DFT results

formula & space group & experimental value & theory & result \\
\hline
Cs5CuNi2O8 & Immm, No. 71 & - & r2SCAN+U & density ρ 4.33 g/cm^3; decomposition energy (negative if stable) 114 meV per atom \\
U3SiN & Pm-3m & - & r²SCAN & density ρ 12.69 g/cm^3; decomposition energy (negative if stable) 243 meV per atom; cohesive energy 5.72 eV/atom; DOS at the Fermi level 1.08 per eV per atom \\
Li3Y3GaAl2 & P-62m & - & PBE & density ρ 3.44 g/cm^3; decomposition energy (negative if stable) 51 meV per atom; cohesive energy 3.28 eV/atom; DOS at the Fermi level 0.85 per eV per atom \\
YHf3N4 & Cmmm & - & r²SCAN & density ρ 11.58 g/cm^3; decomposition energy (negative if stable) 40 meV per atom; cohesive energy 7.20 eV/atom; DOS at the Fermi level 0.26 per eV per atom \\
Ba2PtTiSe6 & P-3m1, No. 164 & - & r2SCAN+rVV10 & density ρ 6.33 g/cm^3; decomposition energy (negative if stable) 59 meV per atom; cohesive energy 4.62 eV/atom \\
TiV2MoC4 & P3m1, No. 156 & - & r²SCAN & density ρ 6.42 g/cm^3; decomposition energy (negative if stable) 59 meV per atom; cohesive energy 6.79 eV/atom; DOS at the Fermi level 0.37 per eV per atom \\
Cs3TlPoS & P-1 & - & optB86b-vdW & density ρ 5.45 g/cm^3; decomposition energy (negative if stable) 20 meV per atom \\
Hf9Re2Al3 & P63/mmc & - & r²SCAN & density ρ 12.38 g/cm^3; decomposition energy (negative if stable) 108 meV per atom; cohesive energy 6.18 eV/atom; DOS at the Fermi level 0.70 per eV per atom \\
Mn2SnO6 & P42/mnm, No. 136 & - & r2SCAN+U & density ρ 5.88 g/cm^3; decomposition energy (negative if stable) 45 meV per atom \\
Ac2Ge2F & Cmcm, No. 63 & - & r²SCAN & density ρ 7.99 g/cm^3; cohesive energy 4.87 eV/atom; DOS at the Fermi level 0.253 per eV per atom \\
LaAu2Sn & R-3m, No. 166 & - & r²SCAN & density ρ 11.20 g/cm^3; decomposition energy (negative if stable) 7 meV per atom; cohesive energy 4.28 eV/atom; DOS at the Fermi level 0.43 per eV per atom \\
LiBO2 & Pmc21, No. 26 & LiBO2 (P21/c): density 2.18 g/cm³ & PBE & density ρ 2.80 g/cm^3; decomposition energy (negative if stable) 80 meV per atom; cohesive energy 5.83 eV/atom \\